First-principles data

monoclinic Cu2CdIn2Se3S2 [Cm, monoclinic]
functional: evGW0@r²SCAN
calculated band-gap energy: 0.4 eV

cuprite Cu2O, P = 2 GPa
functional: vdW-DF-cx
calculated minimum vertical band gap: 0.541 eV
experimental value: Cu2O (Pn-3m) at ambient pressure: band gap = 2.17 eV (300 K, direct)

rhombohedral GaAl4P2As3 [R3m, rhombohedral]
functional: HSE06
remark: doubtful: it includes the strain energy of another functional's geometry
ΔHf: -0.6 eV per atom

CsRbMg3SiAs4 [P2], +4.5% shear strain between [010] and [100]
functional: r²SCAN
calculated minimum vertical band gap: 1.542 eV

BaLaAu2As2 [P-3m1]
functional: r²SCAN
near-Fermi-level density of states (DOS, window half-width ≈ 0.2 eV): 0.417 states/eV per atom
isotropically averaged Drude plasma energy: 2.577 eV
free-carrier plasma energy in the ab plane: 3.143 eV
ωp ∥ c: 0.407 eV
orientationally averaged ρλ figure of merit: 29.61 10⁻¹⁶ Ω m²
ρλ perpendicular to the c-axis: 20.05 10⁻¹⁶ Ω m²

orthorhombic KAuSe [Pnma, orthorhombic]
functional: r²SCAN
crystallographic density Dx: 5.334 g/cm3
⟨dNN⟩: 2.721 Å
lattice constant a: 10.35 Å
b: 6.350 Å
cell parameter along the c axis: 5.972 Å
mean interatomic distance between selenium and its 2 nearest neighbouring atoms: 2.444 Å

cubic Cs3SO4H [P-43m, cubic], using the Cs3SO4F cell parameters
functional: DD-RSH-CAM
calculated minimum vertical band gap: 5.974 eV

tetragonal LaBi2O4Br [P4/mmm, tetragonal]
functional: CAM-B3LYP
V/N: 19 A^3/atom